Simulation summary

| compound | symmetry | case | functional | remark | result |
|---|---|---|---|---|---|
| Sc1 Se3 Si1 | R-3, no. 148 | two-dimensional structure, 1 layer thick | r2SCAN meta-GGA | doubtful: it includes the strain energy of another functional's geometry | ΔHf -1.21 eV/atom |
| Ag5F6 | C2/m | neutral Ag vacancy (site 1 of 3), 33-atom cell | SOGGA | - | average DOS within approximately ±0.4 eV of the Fermi level 0.536 states/eV per atom |
| Co1 Rh1 Si2 Sr2 | P-4m2, no. 115 | neutral strontium-site vacancy, relative to the pure elements, supercell of 24 atoms | DFT-LDA | doubtful: it includes the strain energy of another functional's geometry | formation energy E_f 2.66 eV |
| Au5 Fe1 Pd6 | Cmmm, no. 65 | - | r2SCAN meta-GGA | - | frequency of the lowest Γ-point optical mode (negative values denote imaginary frequencies) 75.19 cm^-1 |
| As2 Ga6 In1 P5 | R3m, no. 160 | neutral gallium-site vacancy (site 3 of 6), supercell size: 42 atoms | DFT (PBEsol) | doubtful: the moment doesn't fit the electron count, so bands are partly filled on this k-mesh | total spin moment per cell 0.625 μB; maximum spin magnetic moment on a single atom 0.047 μB |
| TiMoAlN | P63mc | W substituting for Mo, 1 in 8 | HSE06 hybrid DFT | - | average DOS within approximately ±0.4 eV of the Fermi level 0.441 states/eV per atom |
| AuCu6Sn5 | P-6m2 | Pt substituting for Cu (site 1 of 3), 1 in 18 | MS0 | - | average DOS within approximately ±0.4 eV of the Fermi level 0.352 states/eV per atom |
| Ge1 Ni3 Pd2 Si3 | Amm2, no. 38 | (010) slab, d_slab = 16.1 Å | HSE06 hybrid DFT | - | work function Φ 4.84 eV |
| Ca1 Pd4 Sn2 Sr1 | P-6m2, no. 187 | sodium on the calcium site, site fraction 1/4 | PET-OMAD-S (machine-learned potential) | - | substitutional energy 1.63 eV |
| Ca2 Ir2 La3 | C2/m, no. 12 | (110) slab, d_slab = 7.5 Å | TASK | - | average DOS within approximately ±0.2 eV of the Fermi level 0.845 states/eV per atom |
| gamma-CuI | F-43m, no. 216 | selenium on the iodine site, site fraction 1/16 | r2SCAN meta-GGA | - | cell parameter a 5.985 Å; average nearest-neighbor distance at the 4-coordinate dopant site 2.324 Å; ΔV/V (per-atom volumes) -1.731 % |
| Hf2NiCu3Al2 | P3m1 | - | r2SCAN+rVV10 | - | average DOS within approximately ±0.2 eV of the Fermi level 0.370 states/eV per atom |
| Mn1 N2 Ni1 | I-42d, no. 122 | (110) slab, d_slab = 6.0 Å | r2SCAN meta-GGA | - | average DOS within approximately ±0.2 eV of the Fermi level 0.542 states/eV per atom |
| C1 N2 Ta3 | P-6m2, no. 187 | oxygen on the nitrogen site (site 1 of 2), site fraction 1/16 | HSE06 hybrid DFT | doubtful: it includes the strain energy of another functional's geometry | substitutional energy -1.60 eV |
| 6H-ZnS | P6_3mc, no. 186 | antimony on the zinc site (site 2 of 3), site fraction 1/18 | r2SCAN meta-GGA | - | total spin moment per cell 1 μB; maximum spin magnetic moment on a single atom 0.352 μB |
| Au1 Ca2 N1 | Cmcm, no. 63 | (110) slab, d_slab = 10.3 Å | r2SCAN meta-GGA | - | surface energy 1.12 J m-2 |